Within MACE-MPA-0 (machine-learned potential), neutral antisite Ti on the Zr sublattice in HfZr2TiO8 (space group P-42m) (24-atom supercell, elemental reference states) is found to have a formation enthalpy of 1.73 eV.
Neutral antisite S on the Sn sublattice in Sr2SnS4 (space group Ama2) (28-atom supercell, elemental reference states) was studied in GGA-PBEsol (remark: doubtful: it includes the strain energy of another functional's geometry), where its formation enthalpy equals 2.70 eV.
Within MACE-MPA-0+D3(BJ) (machine-learned potential), a neutral vacancy on the Ba sublattice (site 2 of 2) in Ba3SnTi2O9 (space group Cmm2) (30-atom supercell, elemental reference states) is found to have a formation enthalpy of 8.74 eV.
A neutral S vacancy (site 4 of 6) in MoWS3Se (space group P3m1) (36-atom cell, from the pure elements) was studied in PBE+D3(BJ), where its formation enthalpy equals 3.32 eV.